DFT results

MgBe3P2N6 in P1
functional: r²SCAN
harmonic mean of the directional hole effective masses: 2.275 m_0
shear modulus (VRH average): 150.9 GPa
E_VRH: 365.6 GPa
Γ-point frequency of the computational cell's topmost phonon branch: 1063 1/cm
energy of mixing ΔE_mix (reference states: Mg2PN3 and Be2PN3, both in space group Cmc21): 38.03 meV atom⁻¹
Poisson's ratio (Voigt–Reuss–Hill average): 0.211